First-principles data

With PBEsol ΔSCF on r2SCAN+rVV10 geometries, we obtain for an S atom (in OS; bonded to O, and to 2 Ru of the surface) of reacted SOCl2 (split into OS (on Ru) and 2 × Cl (on Ru)) on Ru(0001)-(2×2) with 0.25 ML of O in hcp sites (surface coverage 0.99 nm⁻²) (remark: not checked against measurements; other products may be lower) a S 2p3/2 core-level shift relative to S bonded to O and 2 Cl in gas-phase SOCl₂, with the work function of the adsorbate-free surface added of -5.84 eV. With ωB97M-V//ωB97X-D3(BJ), we obtain for the gas-phase dissociative ionization e⁻ + MoHF4 → MoHF3⁺ + F + 2 e⁻ (remark: not checked against measurements) a minimum energy thermochemically required for the reaction at 0 K of 13.35 eV. Calculations on the gas-phase reaction AsCl2Br → AsCl2 + Br with a collision-limit estimate on ωB97M(2)//PBE0-D3(BJ) (remark: not checked against measurements) yield an upper bound on log10(k∞/s⁻¹) at 200 °C of -11.2, an upper bound on log10(k∞/s⁻¹) at 300 °C of -6.4 and an upper bound on log10(k∞/s⁻¹) at 400 °C of -3.1. Calculations on the 11 non-hydroxyl O atoms (those within 4 Å of the defect) at interstitial H (charge +1; as a hydroxyl; nearest metals Ga at 2.4 Å, Zn at 2.5 Å, Zn at 2.7 Å, Zn at 2.7 Å and Zn at 3.2 Å) in a-InGaZnO₄ (low density, 4.75 g/cc) with r²SCAN (remark: not checked against measurements; a learned potential made the glass; without the cell's charged background, about 0.2 eV higher per unit of positive charge) yield an average initial-state O 1s core-level binding energy shift relative to the same atoms in the defect-free structure of 0.26 eV.